LiF [Fm3̄m, #225], mode I cleavage on (210), separated between two adjacent mixed Li–F layers, originally 0.89 Å apart
functional: r2SCAN
dangling-bond density of the as-cut surface: 33.7 per nm²
longitudinal modulus along the plane normal: 161 GPa